Computed values

monoclinic PuFeSi2 (P21/m, #11) was studied in r²SCAN, where its shear elastic modulus equals 87 GPa and its Young's modulus E equals 210 GPa.
cubic Cs2KGaF6 (Fm-3m, #225) was studied in r2SCAN+rVV10, where its shear elastic modulus equals 22 GPa and its Young's modulus E equals 57 GPa.
Within r2SCAN+rVV10, K8Pb3HgCl16 (C2/m) is found to have a shear elastic modulus of 9 GPa and a Young's modulus E of 24 GPa.
HfPdAu2 (Pmmn) was studied in r²SCAN, where its shear elastic modulus equals 54 GPa and its Young's modulus E equals 146 GPa.
Within r2SCAN+rVV10, sulvanite-type Cu3TaS4 (P-43m, #215) is found to have a shear elastic modulus of 28 GPa and a Young's modulus E of 70 GPa.
triclinic IO3 (P-1, #2) was studied in r2SCAN+D4, where its shear elastic modulus equals 20 GPa and its Young's modulus E equals 53 GPa.
tetragonal PtCd8Zn7Si16P32 (I-4, #82) was studied in r²SCAN, where its shear elastic modulus equals 48 GPa and its Young's modulus E equals 123 GPa.
Within r²SCAN, cubic Sr(NO3)2 (Pa-3, #205) is found to have a shear elastic modulus of 14 GPa and a Young's modulus E of 37 GPa. Experiment gives it a shear modulus of 11.5 GPa (293 K, Hill average of single-crystal elastic constants) and a Young's modulus of 36 GPa (298 K, Hill average of single-crystal elastic constants).
Within r²SCAN, Heusler Pd2MnIn is found to have a shear elastic modulus of 34 GPa and a Young's modulus E of 95 GPa.
Y2Si3O3N4 (P-421m) was studied in r²SCAN, where its shear elastic modulus equals 102 GPa and its Young's modulus E equals 255 GPa.
Within r²SCAN, Ti2FeRu3Rh2B2 (P2/m) is found to have a shear elastic modulus of 129 GPa and a Young's modulus E of 331 GPa.
Within r2SCAN+rVV10, 2-MnP4 (P-1, #2) is found to have a shear elastic modulus of 127 GPa and a Young's modulus E of 296 GPa.